Calculated properties

HSE06 hybrid DFT predicts that a substitutional As impurity at the Se site (site 1 of 2) in ordered ZnSe0.5Te0.5 (space group P1) (site fraction 1/8) has a theoretical widest band gap in the vicinity of the Fermi level of 1.947 eV and a theoretical HOMO-LUMO energy gap ΔE_HL of 0.000 eV. Experiment gives undoped ZnSe0.5Te0.5 (alloy, F-43m) a band gap of 2.12 eV.

HSE06 hybrid DFT predicts that a neutral H interstitial in Mg3MnN3 (space group P-3) (42-atom cell) has a theoretical widest band gap in the vicinity of the Fermi level of 1.370 eV, a theoretical HOMO-LUMO energy gap ΔE_HL of 1.370 eV, a total magnetization of the cell of 1 μ_B and a largest local spin magnetic moment μ_spin of 2.297 μ_B.